Simulation summary

Ag in Fm$\bar{3}$m, pair of substitutional In and Mn atoms on the Ag sublattice, 108-site supercell, pair separation 5.05 Å, lattice-site separation 5.03 Å, 2 common host neighbors by PBEsol on rescaled r2SCAN geometries (remark: the same calculation in r2SCAN missed its lab check on indium's pairs in Cu and Ag) → binding energy of the complex (positive if association is favoured) 0.001 eV
Al in Fm-3m, Mn-Mn pair (Mn on Al's site), 108-site supercell by RPBE on rescaled r2SCAN geometries (remark: the same calculation in r2SCAN missed its lab check on indium's pairs in Cu and Ag; may not be converged with the k-mesh) → binding energy E$_{b}$ in the most energetically favorable arrangement identified (positive values indicate attraction) 0.059 eV
Cu in Fm$\bar{3}$m, pair of substitutional Ta and F atoms on the Cu sublattice, d = 4.44 Å vs 4.37 Å on the ideal lattice, 1 host neighbor in common, 108-site cell by PBEsol on rescaled r2SCAN geometries (remark: the same calculation in r2SCAN missed its lab check on indium's pairs in Cu and Ag; the interaction reaches far, so further shells and periodic images may matter) → binding energy of the complex (positive if association is favoured) 0.072 eV
single Zr adatom on a free-standing pristine 1T-PtS$_{2}$ monolayer by r2SCAN+rVV10 (remark: this method missed its lab check; at its deepest site the atom has taken the place of one Pt, which it pushed off) → binding strength at the deepest site, measured from the isolated atom (positive if bound) 7.69 eV, relative energy of the deepest site (zero: Zr atom in its bulk) -1.73 eV
NiSi in Pnma, aluminum–carbon pair, where aluminum replaces silicon and carbon is displaced from the center of a vacant nickel site,, MnP structure type, 96-site cell, separated by 4.13 Å (3.48 Å between the unrelaxed lattice sites), 1 common host neighbour(s), C with 4 Si and 1 Ni neighbours by RPBE on rescaled r2SCAN geometries (remark: not checked against measurements; may include binding to the vacancy beside C; the interaction reaches far, so further shells and periodic images may matter) → binding energy of the complex (positive if association is favoured) 0.090 eV
Mo in Im-3m, Ag-O pair (Ag on Mo's site and interstitial O), 108-site supercell by RPBE on rescaled r2SCAN geometries (remark: not checked against measurements; the interaction reaches far, so further shells and periodic images may matter) → binding energy E$_{b}$ in the most energetically favorable arrangement identified (positive values indicate attraction) 0.602 eV
isolated Sc atom on substrate-free 1T-PtS$_{2}$ single layer with a cross-layer S vacancy pair on nearest-neighbour top and bottom sites by RPBE on r2SCAN+rVV10 geometries (remark: the same calculation in r2SCAN+rVV10 missed its lab check; the empty opening is metastable; a lower state that displaces an atom of the sheet isn't counted) → binding strength at the deepest site, measured from the isolated atom (positive if bound) 5.96 eV, relative energy of the deepest site (zero: adatom on pristine sheet) -2.32 eV
isolated Cs atom on substrate-free 1T-PtS$_{2}$ single layer with a cross-layer S vacancy pair on nearest-neighbour top and bottom sites by HSE06+rVV10 on r2SCAN+rVV10 geometries (remark: the same calculation in r2SCAN+rVV10 missed its lab check; the empty opening is metastable) → binding strength at the deepest site, measured from the isolated atom (positive if bound) 3.77 eV, E$_{TS}$ − E$_{free}$ atom for penetration through the sheet 0.66 eV, relative energy of the deepest site (zero: adatom on pristine sheet) -1.47 eV, relative energy of the pass-through transition state (zero: adatom on pristine sheet) 2.97 eV
one B atom on free-standing monolayer h-BN with a four-atom hole (one N and its three neighbours) whose 6 rim atoms each carry one H by r2SCAN+rVV10 (remark: barely checked against measurements; a lower state that displaces an atom of the sheet isn't counted) → BE at the most stable site (vs. gas-phase atom, positive if bound) 2.48 eV, change in adsorption energy from the pristine sheet to the deepest site, negative if more strongly bound -1.85 eV
single Ta atom on a free-standing 1H-MoS$_{2}$ sheet one layer thick, with one S vacancy on its upper face, stretched 2% biaxially by HSE06+rVV10 on r2SCAN+rVV10 geometries (remark: the same calculation in r2SCAN+rVV10 missed its lab check) → binding strength at the deepest site, measured from the isolated atom (positive if bound) 6.72 eV, E$_{TS}$ − E$_{free}$ atom for penetration through the sheet -4.35 eV, relative energy of the deepest site (zero: adatom on pristine sheet) -3.28 eV, relative energy of the pass-through transition state (zero: adatom on pristine sheet) -0.91 eV
Rh in Fm-3m, Mn-O pair (Mn on Rh's site and interstitial O), 108-site supercell, 4.19 Å apart, sharing 1 host neighbour, O beside 4 Rh by RPBE on rescaled r2SCAN geometries (remark: not checked against measurements) → binding energy of the complex (positive if association is favoured) 0.069 eV
single In adatom on free-standing pristine monolayer 1H-MoS$_{2}$ under 6% biaxial tensile strain by rev-vdW-DF2 on r2SCAN+rVV10 geometries (remark: the same calculation in r2SCAN+rVV10 missed its lab check) → binding strength at the deepest site, measured from the isolated atom (positive if bound) 2.11 eV, E$_{TS}$ − E$_{free}$ atom for penetration through the sheet 1.56 eV
Nb in Im$\bar{3}$m, H-O interstitial pair, separated by 4.08 Å, 1 host atom adjacent to both, 4 Nb around H, 6 Nb around O, 108-site supercell by r²SCAN (remark: not checked against measurements) → binding energy of the complex (positive if association is favoured) 0.059 eV
single N atom on suspended graphene containing a Stone–Wales defect by rev-vdW-DF2 on r2SCAN+rVV10 geometries (remark: barely checked against measurements) → BE at the most stable site (vs. gas-phase atom, positive if bound) 3.67 eV
single Na adatom on free-standing pristine monolayer 1H-WSe$_{2}$ under 2% biaxial tensile strain by RPBE on r2SCAN+rVV10 geometries (remark: the same calculation in r2SCAN+rVV10 missed its lab check) → binding strength at the deepest site, measured from the isolated atom (positive if bound) 0.43 eV, E$_{TS}$ − E$_{free}$ atom for penetration through the sheet 4.72 eV
CuAl2 in I4/mcm, Ru-C pair (Ru on Cu's site and interstitial C), θ phase structure, 96-site supercell, 2.39 Å apart, sharing 2 host neighbours, C beside 4 Al by PBEsol on rescaled r2SCAN geometries (remark: not checked against measurements) → binding energy of the complex (positive if association is favoured) 0.228 eV
Ru in P6$_{3}$/mmc, Cl-F pair (both atoms off-center substitutionals on Ru sites), 96-atom supercell, d(Cl–F) = 2.56 Å, site separation 2.65 Å, no common host neighbours, Cl coordinated by 4 Ru, F by 3 Ru by RPBE on rescaled r2SCAN geometries (remark: the same calculation in r2SCAN missed its lab check on indium's pairs in Cu and Ag; may include binding to the vacancies beside the guests) → binding energy of the complex (positive if association is favoured) 1.282 eV
single Br atom on suspended graphene containing a Stone–Wales defect by HSE06-D3(BJ) on r2SCAN+rVV10 geometries (remark: barely checked against measurements) → BE at the most stable site (vs. gas-phase atom, positive if bound) 0.73 eV, adsorption energy vs ½ Br$_{2}$ at the lowest-energy site 0.42 eV, change in adsorption energy from the pristine sheet to the deepest site, negative if more strongly bound -0.15 eV
one Ga atom on a free-standing graphene membrane with a F-terminated nanopore made by removing one six-membered ring, with 6 rim atoms bearing one F each by RPBE on r2SCAN+rVV10 geometries (remark: the same calculation in r2SCAN+rVV10 missed its lab check; a lower state that displaces an atom of the sheet isn't counted) → binding strength at the deepest site, measured from the isolated atom (positive if bound) 0.36 eV, relative energy of the deepest site (zero: adatom on pristine sheet) 0.13 eV
one H atom on free-standing graphene with a divacancy whose 4 rim atoms are replaced by N and O in turn by rev-vdW-DF2 on r2SCAN+rVV10 geometries (remark: barely checked against measurements) → BE at the most stable site (vs. gas-phase atom, positive if bound) 3.22 eV, adsorption energy vs ½ H$_{2}$ at the lowest-energy site -0.80 eV, change in adsorption energy from the pristine sheet to the deepest site, negative if more strongly bound -2.28 eV
individual Pb atom on a free-standing 1H-MoSe$_{2}$ membrane with a single-atom Mo vacancy by rev-vdW-DF2 on r2SCAN+rVV10 geometries (remark: the same calculation in r2SCAN+rVV10 missed its lab check) → binding strength at the deepest site, measured from the isolated atom (positive if bound) 3.65 eV, E$_{TS}$ − E$_{free}$ atom for penetration through the sheet -2.39 eV, relative energy of the deepest site (zero: adatom on pristine sheet) -2.58 eV, relative energy of the pass-through transition state (zero: adatom on pristine sheet) -1.31 eV
one Sr atom on free-standing monolayer 1H-MoS2 with a 21.8° tilt boundary of pentagons and heptagons, with S-S bonds by HSE06+rVV10 on r2SCAN+rVV10 geometries (remark: the same calculation in r2SCAN+rVV10 missed its lab check) → binding strength at the deepest site, measured from the isolated atom (positive if bound) 4.30 eV, E$_{TS}$ − E$_{free}$ atom for penetration through the sheet 0.14 eV, relative energy of the deepest site (zero: adatom on pristine sheet) -2.72 eV, relative energy of the pass-through transition state (zero: adatom on pristine sheet) 1.72 eV
isolated Re atom on free-standing monolayer h-BN with a four-atom hole (one N and its 3 neighbours) passivated by one H on each of its 6 rim atoms by RPBE on r2SCAN+rVV10 geometries (remark: the same calculation in r2SCAN+rVV10 missed its lab check; a lower state that displaces an atom of the sheet isn't counted) → binding strength at the deepest site, measured from the isolated atom (positive if bound) -0.16 eV, relative energy of the deepest site (zero: adatom on pristine sheet) -0.01 eV
one F atom on freestanding O-doped porous graphene (one C₆ ring removed, O substituting for the 6 rim atoms) by RPBE-D3(0) on r2SCAN+rVV10 geometries (remark: barely checked against measurements) → BE at the most stable site (vs. gas-phase atom, positive if bound) 2.27 eV, adsorption energy vs ½ F$_{2}$ at the lowest-energy site -1.30 eV, change in adsorption energy from the pristine sheet to the deepest site, negative if more strongly bound -0.74 eV
one bismuth atom on free-standing monolayer 1H-WS$_{2}$ with oxygen in place of one sulfur of the upper face by HSE06+rVV10 on r2SCAN+rVV10 geometries (remark: the same calculation in r2SCAN+rVV10 missed its lab check) → binding strength at the deepest site, measured from the isolated atom (positive if bound) 0.43 eV, E$_{TS}$ − E$_{free}$ atom for penetration through the sheet 7.83 eV, relative energy of the deepest site (zero: adatom on pristine sheet) -0.11 eV, relative energy of the pass-through transition state (zero: adatom on pristine sheet) 8.15 eV
NiAl in Pm-3m, Cl-O pair (Cl on Ni's site and O off-centre on a vacant Ni site), CsCl type structure, 108-site supercell, 5.27 Å apart, on lattice sites 4.96 Å apart, sharing no host neighbours, O beside 4 Al and 1 Ni by PBEsol on rescaled r2SCAN geometries (remark: not checked against measurements; may include binding to the vacancy beside O; the interaction reaches far, so further shells and periodic images may matter) → binding energy of the complex (positive if association is favoured) 0.110 eV
one Cl atom on free-standing monolayer h-BN with a six-atom hole (one ring) whose 6 rim atoms each carry one H by HSE06-D3(BJ) on r2SCAN+rVV10 geometries (remark: barely checked against measurements) → BE at the most stable site (vs. gas-phase atom, positive if bound) 0.51 eV, adsorption energy vs ½ Cl$_{2}$ at the lowest-energy site 0.80 eV, change in adsorption energy from the pristine sheet to the deepest site, negative if more strongly bound -0.01 eV
lone Si atom on free-standing monolayer h-BN with one B vacancy whose 3 bordering atoms are exchanged for O by rev-vdW-DF2 on r2SCAN+rVV10 geometries (remark: barely checked against measurements) → BE at the most stable site (vs. gas-phase atom, positive if bound) 0.99 eV, change in adsorption energy from the pristine sheet to the deepest site, negative if more strongly bound -0.22 eV
isolated Mn atom on suspended single-layer h-BN containing a V_B, strained 4% biaxially in tension by r2SCAN+rVV10 (remark: this method missed its lab check) → binding strength at the deepest site, measured from the isolated atom (positive if bound) 8.39 eV, E$_{TS}$ − E$_{free}$ atom for penetration through the sheet -8.20 eV, relative energy of the deepest site (zero: Mn atom in its bulk) -4.93 eV, transition-state energy for passing through the sheet, relative to bulk Mn -4.75 eV, relative energy of the deepest site (zero: adatom on pristine sheet) -8.22 eV, relative energy of the pass-through transition state (zero: adatom on pristine sheet) -8.04 eV
one zinc atom on free-standing monolayer 1H-WSe$_{2}$ with oxygen in place of one selenium of the upper face by HSE06+rVV10 on r2SCAN+rVV10 geometries (remark: the same calculation in r2SCAN+rVV10 missed its lab check) → binding strength at the deepest site, measured from the isolated atom (positive if bound) 0.38 eV, E$_{TS}$ − E$_{free}$ atom for penetration through the sheet 3.74 eV, relative energy of the deepest site (zero: adatom on pristine sheet) -0.16 eV, relative energy of the pass-through transition state (zero: adatom on pristine sheet) 3.95 eV
AlRu in Pm$\bar{3}$m, H-O interstitial pair, CsCl-type structure, 108-site supercell, separation 2.65 Å, 1 shared host neighbour, H with 2 Ru and 2 Al neighbours, O with 2 Al and 2 Ru neighbours by r²SCAN (remark: not checked against measurements) → binding energy of the complex (positive if association is favoured) -0.030 eV
Hf adatom on free-standing 1H-WSe$_{2}$ monolayer with a WSe_3 vacancy cut from the upper face, one W removed with three of its Se neighbours by rev-vdW-DF2 on r2SCAN+rVV10 geometries (remark: the same calculation in r2SCAN+rVV10 missed its lab check) → binding strength at the deepest site, measured from the isolated atom (positive if bound) 8.20 eV, relative energy of the deepest site (zero: adatom on pristine sheet) -6.56 eV